Simulation summary

* β-Si3N4 (P63/m), N on Si's site, net spin 1 μB at charge 0 and 0 μB at charge -1, in a metastable form at charge 0: DD-r2SCAN (remark: such values missed their lab check) vertical transition energy for radiative electron capture, initial charge state 0 3.64 eV, E_abs for electron photoemission to the conduction band from q = -1 (vertical) 5.54 eV, vertical luminescence energy for valence-band hole capture, initial defect charge -1 1.41 eV, vertical excitation energy from the VBM to the defect level, initial charge state 0 3.31 eV
* 4H-silicon carbide (#186), V(Si)–F(C) center, hk pair with h on the C sublattice and k on the Si sublattice, net magnetic moment 1 μB when the charge is 0 and 0 μB when it is -1: HISS (remark: such values missed their lab check) vertical transition energy for radiative electron capture, initial charge state 0 0.80 eV, E_abs for electron photoemission to the conduction band from q = -1 (vertical) 1.73 eV, vertical luminescence energy for valence-band hole capture, initial defect charge -1 1.95 eV, vertical excitation energy from the VBM to the defect level, initial charge state 0 2.88 eV